{"compound": "the reaction W(C6H6)2(g) + 6 H2(g) → W(s) + 6 C2H4(g)", "method": "RPBE//rev-vdW-DF2", "remark": "this method missed its lab check, putting depositions too far uphill", "electronic energy of reaction [eV]": -2.32, "thermodynamic driving force as ΔG of reaction at 200 °C, each gas at 1 bar [eV]": -2.01, "thermodynamic driving force as ΔG of reaction at 300 °C, each gas at 1 bar [eV]": -2.12, "thermodynamic driving force as ΔG of reaction at 400 °C, each gas at 1 bar [eV]": -2.20}
{"compound": "reaction 2 MoO2F2(g) + 3/2 CH3CH2I(g) → Mo(s) + MoOF4(g) + 3 CO(g) + 3 H2(g) + 3/2 HI(g)", "method": "RPBE//rev-vdW-DF2", "remark": "this method missed its lab check, putting depositions too far uphill", "electronic energy of reaction [eV]": 6.13, "thermodynamic driving force as ΔG of reaction at 200 °C, each gas at 1 bar [eV]": 2.22, "thermodynamic driving force as ΔG of reaction at 300 °C, each gas at 1 bar [eV]": 1.58, "thermodynamic driving force as ΔG of reaction at 400 °C, each gas at 1 bar [eV]": 0.93}